When the Ce-Pt-In compound Ce2Pt2In (P4/mbm, tetragonal) is calculated with DFT (r2SCAN), the average Bader charge of Ce is 1.52 e, the average Bader charge of Pt is -1.42 e and the average Bader charge of In is -0.19 e. When the francium manganese fluoride Fr4Mn3F10 (I4/mmm, tetragonal) is calculated with r²SCAN+U, the average Bader charge of Fr is 0.93 e, the average Bader charge of Mn is 1.64 e and the average Bader charge of F is -0.86 e. When the lithium barium antimonide Li3BaSb2 (C2/m, monoclinic) is calculated with r²SCAN+rVV10, the average Bader charge of Li is 0.86 e, the average Bader charge of Ba is 1.29 e and the average Bader charge of Sb is -1.93 e. When LaMn2SiC (Cmcm, orthorhombic) is calculated with DFT (r2SCAN), the average Bader charge of La is 1.60 e, the average Bader charge of Mn is 0.47 e, the average Bader charge of Si is -1.06 e and the average Bader charge of C is -1.49 e. We ran DFT (r2SCAN) on the Cr-Rh-Zn compound CrRh2Zn (P4/mmm, tetragonal) and found that its average Bader charge of Cr is 0.99 e, its average Bader charge of Rh is -0.70 e and its average Bader charge of Zn is 0.40 e. We ran DFT (r2SCAN) on the Mg-Ag-Al compound Mg2Ag3Al (Cmcm, orthorhombic) and found that its average Bader charge of Mg is 1.52 e, its average Bader charge of Ag is -0.96 e and its average Bader charge of Al is -0.14 e. We ran DFT (r2SCAN) on Ba5NiAu (C2/c) and found that its average Bader charge of Ba is 0.68 e, its average Bader charge of Ni is -1.65 e and its average Bader charge of Au is -1.77 e. When TiFe14Ge (Cmmm) is calculated with DFT (r2SCAN), the average Bader charge of Ti is 1.22 e, the average Bader charge of Fe is -0.05 e and the average Bader charge of Ge is -0.58 e. When the Nb-V-Mo compound Nb3V8Mo (P3m1, trigonal) is calculated with DFT (r2SCAN), the average Bader charge of Nb is 0.46 e, the average Bader charge of V is -0.11 e and the average Bader charge of Mo is -0.54 e. We ran r²SCAN+U on SrCa7Mn7TiO23 (P1, triclinic) and found that its average Bader charge of Sr is 1.59 e, its average Bader charge of Ca is 1.60 e, its average Bader charge of Mn is 1.94 e, its average Bader charge of Ti is 2.26 e and its average Bader charge of O is -1.25 e. When the strontium lanthanum copper oxide SrLaCuO4 (I4mm, tetragonal) is calculated with DFT (r2SCAN), the average Bader charge of Sr is 1.59 e, the average Bader charge of La is 2.11 e, the average Bader charge of Cu is 1.38 e and the average Bader charge of O is -1.27 e. When the mercury gallium iodide HgGa2I2 (R-3m, rhombohedral) is calculated with r²SCAN+rVV10, the average Bader charge of Hg is -0.17 e, the average Bader charge of Ga is 0.53 e and the average Bader charge of I is -0.44 e. We ran r²SCAN+rVV10 on the radium calcium selenide Ra4CaSe5 (R-3m, rhombohedral) and found that its average Bader charge of Ra is 1.46 e, its average Bader charge of Ca is 1.53 e and its average Bader charge of Se is -1.48 e. When the Ni-Au-Al compound Ni3Au2Al2 (R-3m, rhombohedral) is calculated with DFT (r2SCAN), the average Bader charge of Ni is -0.86 e, the average Bader charge of Au is -0.60 e and the average Bader charge of Al is 1.89 e. When the Hf-Mn-Ga compound HfMn6Ga6 (Imm2, orthorhombic) is calculated with DFT (r2SCAN), the average Bader charge of Hf is 1.52 e, the average Bader charge of Mn is 0.15 e and the average Bader charge of Ga is -0.40 e. We ran DFT (r2SCAN) on CaFe2SiC (Cmcm, orthorhombic) and found that its average Bader charge of Ca is 1.39 e, its average Bader charge of Fe is 0.16 e, its average Bader charge of Si is -0.48 e and its average Bader charge of C is -1.23 e. We ran DFT (r2SCAN) on Nb2Cr3Ru (P63/mmc) and found that its average Bader charge of Nb is 0.85 e, its average Bader charge of Cr is -0.03 e and its average Bader charge of Ru is -1.61 e. When the Sr-Pt-Au-Al compound Sr2Pt3AuAl4 (P-4m2, tetragonal) is calculated with DFT (r2SCAN), the average Bader charge of Sr is 1.42 e, the average Bader charge of Pt is -2.71 e, the average Bader charge of Au is -1.69 e and the average Bader charge of Al is 1.75 e. We ran DFT (r2SCAN) on Sc2TiZn (P4/mmm) and found that its average Bader charge of Sc is 1.21 e, its average Bader charge of Ti is -0.96 e and its average Bader charge of Zn is -1.47 e. We ran DFT (r2SCAN) on SrPd9Ga2 (I41/amd) and found that its average Bader charge of Sr is 1.45 e, its average Bader charge of Pd is -0.31 e and its average Bader charge of Ga is 0.67 e. When the Ti-Co-Cu compound Ti6Co5Cu (Immm, orthorhombic) is calculated with DFT (r2SCAN), the average Bader charge of Ti is 1.31 e, the average Bader charge of Co is -1.34 e and the average Bader charge of Cu is -1.18 e. When the W-Fe compound WFe2 (P63/mmc, hexagonal) is calculated with DFT (r2SCAN), the average Bader charge of W is 0.23 e and the average Bader charge of Fe is -0.11 e. We ran DFT (r2SCAN) on MgV4AlC2 (P-6m2) and found that its average Bader charge of V is 0.69 e, its average Bader charge of Al is -0.35 e and its average Bader charge of C is -1.84 e. We ran DFT (r2SCAN) on TiTaFe2 (P4/mmm) and found that its average Bader charge of Ti is 1.27 e, its average Bader charge of Ta is 0.83 e and its average Bader charge of Fe is -1.05 e. When La2RuAu3Al4 (P-4m2) is calculated with DFT (r2SCAN), the average Bader charge of La is 1.59 e, the average Bader charge of Ru is -1.70 e, the average Bader charge of Au is -2.64 e and the average Bader charge of Al is 1.61 e. We ran DFT (r2SCAN) on the nickel germanide Ni3Ge (Pmmn, orthorhombic) and found that its average Bader charge of Ni is -0.06 e and its average Bader charge of Ge is 0.17 e. When the Ir-Zn-Sn compound IrZnSn (P4/nmm, tetragonal) is calculated with DFT (r2SCAN), the average Bader charge of Ir is -0.94 e, the average Bader charge of Zn is 0.38 e and the average Bader charge of Sn is 0.56 e. We ran DFT (r2SCAN) on CdTcO4Br (C2/m) and found that its average Bader charge of Cd is 1.32 e, its average Bader charge of Tc is 2.63 e, its average Bader charge of O is -0.86 e and its average Bader charge of Br is -0.52 e. We ran DFT (r2SCAN) on TiTaNiPd (P4mm) and found that its average Bader charge of Ti is 1.26 e, its average Bader charge of Ta is 0.32 e, its average Bader charge of Ni is -0.62 e and its average Bader charge of Pd is -0.96 e. When La2Au5Zn3 (Ibam) is calculated with DFT (r2SCAN), the average Bader charge of La is 1.69 e, the average Bader charge of Au is -0.87 e and the average Bader charge of Zn is 0.32 e. We ran DFT (r2SCAN) on the sodium indium oxide NaInO2 (R-3m, rhombohedral) and found that its average Bader charge of Na is 0.87 e, its average Bader charge of In is 1.87 e and its average Bader charge of O is -1.37 e. When the strontium lanthanum silver selenide SrLaAgSe3 (Pnma, orthorhombic) is calculated with r²SCAN+rVV10, the average Bader charge of Ag is 0.11 e, the average Bader charge of Sr is 1.54 e, the average Bader charge of La is 1.82 e and the average Bader charge of Se is -1.16 e.